Simulation summary

| formula | symmetry | system | method | remark | result |
|---|---|---|---|---|---|
| (2×1)-reconstructed Si$_{0.5}$Ge$_{0.5}$(100) with each dimer atom capped by a single H | - | N atom (in C2H6N; bonded to 2 C, and to Si of the surface) of reacted Sn(NMe2)4 (split into C6H18N3Sn (on Ge) and C2H6N (on Si)), adsorbate coverage of 0.82 per nm² | r2SCAN ΔSCF on r2SCAN+rVV10 geometries | not checked against measurements; one random arrangement of the alloy; other products may be lower | core-level N 1s binding-energy shift (relative to N bonded to 2 C and Sn in gaseous Sn(NMe2)4) -0.59 eV; initial-state part of the N 1s shift (relative to N bonded to 2 C and Sn in gaseous Sn(NMe2)4) 0.63 eV; final-state (screening) part of the N 1s shift (relative to N bonded to 2 C and Sn in gaseous Sn(NMe2)4) -1.22 eV |
| the gas-phase dissociative electron attachment e⁻ + PO(OH)2 → P(OH)2⁻ (as loosely held pieces) + O | - | - | CCSD(T)//ωB97X-D3(BJ) | not checked against measurements; a ground state's spin is unsure | thermochemical threshold energy at 0 K 4.70 eV |
| amorphous InGaZnO4 of low density (5.53 g/cm³) | - | Zn atom (bonded to 5 O at 1.97 to 2.42 Å), defect-free, quenched sample 1 | r2SCAN with semicore states | such values missed their lab check; a learned potential made the glass | quadrupole coupling C_Q of ⁶⁷Zn 16.6 MHz |
| diamond-cubic Ge | Fd$\bar{3}$m | V$_{\mathrm{Ge}}$-V$_{\mathrm{Ge}}$ complex, at the measured lattice, charge -2, spin 1, about C2h symmetry, nucleus: Ge with 4 Ge at 2.45 to 2.46 Å, 6.19 Å from the atom with the most spin, mean of 4 alike | DD-PBE0 on HSE06 geometries | the ground state is unsure; probably depends on the cell's size; the isotropic part lacks core polarization | isotropic ⁷³Ge hyperfine coupling a -4.20 MHz; axial ⁷³Ge hyperfine coupling b (A∥ = a + 2b) -0.31 MHz |
| amorphous indium gallium zinc oxide with an atomic ratio of In:Ga:Zn = 3:1:1 | - | H atom (neighbours Zn at 1.82 Å (which has 3 O), Zn at 1.98 Å (4 O); nearest O at 2.49 and 2.70 Å) with the most spin in its sphere at an O vacancy holding two H (charge +1; as two H on metals; the missing O was bonded to 1 In and 3 Zn; nearest metals Zn at 2.0 Å, Zn at 2.1 Å, In at 2.2 Å, Zn at 2.8 Å and Zn at 3.3 Å) | HSE06 on r2SCAN geometries | a learned potential made the glass; the structure isn't a minimum in HSE06; this form is never the stable one in HSE06 | isotropic ¹H hyperfine coupling 771 MHz; principal ¹H hyperfine value (smallest in size) 769 MHz; principal ¹H hyperfine value (middle in size) 771 MHz; principal ¹H hyperfine value (largest in size) 774 MHz |
| clean (111) surface of copper | - | reaction Hf(NMe2)4 → C8H23HfN4* + H* (by C-H scission; Hf(NMe2)4 = tetrakis(dimethylamido)hafnium) at a full inhibitor layer of pivalic acid (bound by tBuCOOH → C5H9O2* + ½ H2; 3.4 per nm²), less one molecule per cell,, 10 Pa gas pressure, 1.48 nm² cell | transition-state theory on r2SCAN+rVV10 | not checked against measurements; assumes that the H is carried off; no path to this product was searched; the inhibitors move aside, over an unknown barrier; with estimated vibrations | log10 of the net rate per site in s⁻¹, ignoring competing reactions (150 °C) -5.3; log10 of the net rate per site in s⁻¹, ignoring competing reactions (250 °C) -3.4; log10 of the net rate per site in s⁻¹, ignoring competing reactions (350 °C) -3.7 |
| bare Si(100), with buckled dimers (p(2×2)) | - | band of the scissor of CH2 bonded to C and N (mixed with the antisymmetric deformation of CH3 bonded to C; antisymmetric deformation of CH3 bonded to N; 2 modes per cell) at the reacting site after the step Hf(NEtMe)4 → Hf(NEtMe)3* + NEtMe*, 1.2 nm² cell | r2SCAN+rVV10 | the product may have lower forms | harmonic wavenumber (intensity-weighted mean) 1454 cm-1; harmonic wavenumber with D in place of H 1051 cm-1 |
| gas-phase protolysis Cu(Me-amd) + CH3OH → Cu(CH3O) + HMe-amd | - | HMe-amd: N,N'-dimethylacetamidine, Me-amd: N,N'-dimethylacetamidinate | collision-limit rate theory on PBE0-D3(BJ)//ωB97X-D3(BJ) | the same calculation in ωB97M-V missed its lab check on rates; no saddle was found, and the real rate may be far lower; the pair may be trapped as a complex | log10 of an upper bound on the rate constant in cm³ molecule⁻¹ s⁻¹ (100 °C, high-pressure limit) -16.3; log10 of an upper bound on the rate constant in cm³ molecule⁻¹ s⁻¹ (200 °C, high-pressure limit) -14.6; log10 of an upper bound on the rate constant in cm³ molecule⁻¹ s⁻¹ (300 °C, high-pressure limit) -13.5; log10 of an upper bound on the rate constant in cm³ molecule⁻¹ s⁻¹ (400 °C, high-pressure limit) -12.7 |
| clean (0001) surface of ruthenium | - | bis(ethylcyclopentadienyl)ruthenium adsorbed on a full inhibitor layer of butylamine (bound by BuNH2 → C4H10N* + ½ H2; 2.5 per nm²), 1.57 nm² supercell | rev-vdW-DF2//r2SCAN+rVV10 | not checked against measurements | molecular adsorption energy (negative if bound) -0.76 eV |
| amorphous In-Ga-Zn oxide (In:Ga:Zn = 1:1:2) | - | O atom (neighbours Ga at 1.87 Å (which has 4 O), Zn at 1.91 Å (5 O), In at 2.13 Å (4 O), Zn at 2.16 Å (3 O); 2.5 Å from the defect) at interstitial H (charge -1; as H on metal; nearest metals Zn at 1.7 Å, Zn at 1.9 Å, In at 2.2 Å, Zn at 2.7 Å and Ga at 3.5 Å) | DFT (r2SCAN) | not checked against measurements; a learned potential made the glass; usually not the lowest form at this charge; without the cell's charged background, about 0.2 eV higher per unit of positive charge; with the core hole its sign may differ | initial-state O 1s binding-energy shift (relative to its element's mean in the defect-free film) 0.24 eV; initial-state O 1s binding-energy shift (relative to the same atom without the defect) -0.56 eV |
| solid Tl(Me)3 | - | molecular crystal, space group P-1 | PBE0-D4//rev-vdW-DF2 | the same calculation in rev-vdW-DF2 missed its lab check on differences between like compounds; melting and decomposition are ignored; this method overstates metal-organics' vapor pressures, on average over tenfold | log10 of the vapor pressure in Pa (-75 °C) -1.2; log10 of the vapor pressure in Pa (-25 °C) 2.0; log10 of the vapor pressure in Pa (25 °C) 4.1; sublimation temperature at a vapor pressure of 1 Torr 251 K |
| aqueous oxidation of the Si-Si bond of SiH(OH)-SiH2 in the ring SiH(OH)(SiH2)3 (a cluster model of amorphous silicon) by peracetic acid | - | microsolvated by 3 additional H2O, c(etchant) = 1 mol/L, oxidation in multiple steps | ωB97M-V/SMD//B3LYP-D4 | this method missed its lab check; the change with temperature is unreliable | Gibbs energy barrier at 80 °C (largest rise from the reactants or any minimum reached first) 83.6 kJ/mol; log10 of the Eyring rate per bond in s⁻¹ (80 °C, 1 mol/L of etchant) 0.5 |
| wurtzite ZnO | - | Hf$_{\mathrm{Zn}}$ center, defects of charge +2 at 1 × 10²⁰ cm⁻³, no scattering by free electrons or holes | PBEsol (partly with r2SCAN force constants) + T-matrix and Boltzmann transport | the same calculation in r2SCAN missed its lab check on dopants that give free carriers; the defect's scattering is probably a little low; the change in the bonds probably reaches beyond the atoms calculated | lattice thermal conductivity at 300 K (perpendicular to c) 24.8 W/(m K); lattice thermal conductivity at 300 K (along c) 24.6 W/(m K) |
| acetic acid adsorbed on fluorinated bixbyite Y2O3(111), with 3.1 bridging F per nm² | - | molecularly adsorbed at 0.52 per nm² | r2SCAN+rVV10 | not checked against measurements; at best metastable, as a reacted form is lower in r2SCAN+rVV10 | adsorption energy (negative if bound) -1.39 eV |
| amorphous Ga$_{2}$O$_{3}$ | - | Ga atom (bonded to 5 O at 1.85 to 2.02 Å) (the highest in coupling of 3 such), quenched sample no. 2, free of defects | HSE06 on r2SCAN geometries | such values missed their lab check; a learned potential made the glass | quadrupole coupling C_Q of ⁷¹Ga -10.4 MHz |
| reaction AlCl* → Al* + Cl* on Al/Ni-terminated NiAl(110) precovered with 10.7 O per nm² | - | surface cell area 0.94 nm² | harmonic transition-state theory on r2SCAN+rVV10//rev-vdW-DF2 | the same calculation in rev-vdW-DF2 missed its lab check on clean surfaces' barriers; the surface itself rearranges; only an estimate, as no saddle converged | log10 of the forward rate constant in s⁻¹ (200 °C) -3.8; log10 of the forward rate constant in s⁻¹ (300 °C) -1.0; log10 of the forward rate constant in s⁻¹ (400 °C) 0.9; log10 of the backward rate constant in s⁻¹ (300 °C, per site at unit coverages) 10.5 |